## the reaction Al(acac)(CH3)* → Al(acac)* + CH3* on Al/Co-terminated CoAl(110), acac: acetylacetonate
RPBE//rev-vdW-DF2 results
remark: the program warned about an electronic state; the top lies below the separated reactants or products
forward activation barrier from the adsorbed reactant: -0.28 eV

## the reaction CH2CN* → CH2* + CN* on Si-terminated TaSi2(10-12)
rev-vdW-DF2 results
remark: this method missed its lab check; the surface itself rearranges
forward activation barrier from the adsorbed reactant: 0.45 eV

## reaction Ru(cyclo[C(C(CH3)2)CHCHC(CH3)CHCH])* → Ru* + cyclo[C(C(CH3)2)CHCHC(CH3)CHCH]* on Ru(0001)
RPBE//rev-vdW-DF2 results
remark: the barrier may be too low, as DFT didn't follow the whole path
forward activation barrier from the adsorbed reactant: 0.58 eV

## the reaction CH2CHCHCH2O* → CH2CHCHCH2* + O* on Ir(211)
r²SCAN+rVV10//rev-vdW-DF2 results
remark: the same calculation in rev-vdW-DF2 missed its lab check
forward activation barrier from the adsorbed reactant: 1.27 eV

## SiClN(C(CH3)(NCH(CH3)2))(CH(CH3)2)* dissociation to Cl* + SiN(C(CH3)(NCH(CH3)2))(CH(CH3)2)* over the nickel-terminated (100) facet of δ-Ni2Si (lattice constants b < a < c)
optB88-vdW//rev-vdW-DF2 results
remark: the same calculation in rev-vdW-DF2 missed its lab check
forward activation barrier from the adsorbed reactant: 0.37 eV

## the reaction CH3CO* → CH3C* + O* on Mo(111)
optB88-vdW//rev-vdW-DF2 results
remark: the same calculation in rev-vdW-DF2 missed its lab check
forward activation barrier from the adsorbed reactant: 0.42 eV

## the reaction CCHCHCHCCHCH2CO* → CH2CHCCHCHCHC* + CO* on Rh(111)
rev-vdW-DF2 results
remark: this method missed its lab check
forward activation barrier from the adsorbed reactant: 0.82 eV

## surface reaction Al(N(CH3)2)F2(ads) → AlF2(ads) + N(CH3)2(ads) on the Al termination of Al3Ti(110)
RPBE//rev-vdW-DF2 results
forward activation barrier from the adsorbed reactant: 0.92 eV
energy of the activated complex relative to the reactant in the gas phase: -0.60 eV

## the reaction Al(CH3)2Cl2* → Al(CH3)Cl2* + CH3* on Al-terminated RuAl(100)
r²SCAN+rVV10//rev-vdW-DF2 results
remark: the same calculation in rev-vdW-DF2 missed its lab check
forward activation barrier from the adsorbed reactant: 0.55 eV

## CH2CCHCHCHCHCC* → CH2CCHCH* + CHCHCC* on Si-terminated PtSi(011) (b < a < c)
optB88-vdW//rev-vdW-DF2 results
remark: the same calculation in rev-vdW-DF2 missed its lab check; a much lower path may exist
forward activation barrier from the adsorbed reactant: 2.09 eV

## CH2OH(a) → CHOH(a) + H(a) on the Al-terminated (110) face of Al3Ta
r²SCAN+rVV10//rev-vdW-DF2 results
remark: the same calculation in rev-vdW-DF2 missed its lab check
forward activation barrier from the adsorbed reactant: 1.60 eV

## the reaction Mo(N(CH3)2)2(NH3)* → Mo(N(CH3)2)2(NH2)* + H* on Mo/N-terminated β-Mo2N(001)
optB88-vdW//rev-vdW-DF2 results
remark: the same calculation in rev-vdW-DF2 missed its lab check; the barrier may be too low, as DFT didn't follow the whole path
forward activation barrier from the adsorbed reactant: 0.84 eV